Calculated properties

Formula & Space group & Method & Result \\
\hline
Pd7InAs2 & I4/mmm & r2SCAN & orbital-resolved DOS at E_F for Pd 4d (eV⁻¹ per Pd atom) 0.29; orbital-resolved DOS at E_F for In 5s (eV⁻¹ per In atom) 0.097; orbital-resolved DOS at E_F for In 5p (eV⁻¹ per In atom) 0.16; orbital-resolved DOS at E_F for As 4s (eV⁻¹ per As atom) 0.052; orbital-resolved DOS at E_F for As 4p (eV⁻¹ per As atom) 0.52 \\
orthorhombic Fe₄Ni₃Si & Immm, No. 71 & r2SCAN & imaginary part of the interband dielectric function at 0.5 eV 70; imaginary part of the interband dielectric function at 0.75 eV 40; imaginary part of the interband dielectric function at 1 eV 29; imaginary part of the interband dielectric function at 1.25 eV 30; imaginary part of the interband dielectric function at 1.5 eV 26; imaginary part of the interband dielectric function at 2 eV 22 \\
rhombohedral sodium hexanitritoiridate(III) & R3̄m, No. 166 & r2SCAN & effective mass of electrons 6.90 m_0 \\
hexagonal GaGeN₂V₄ & P6̄m2, No. 187 & r2SCAN & σ_abs/V for a small spherical nanoparticle in water at λ = 400–700 nm 16 μm²/μm³; σ_abs/V for a small spherical nanoparticle in water at λ = 700–1350 nm 5.0 μm²/μm³ \\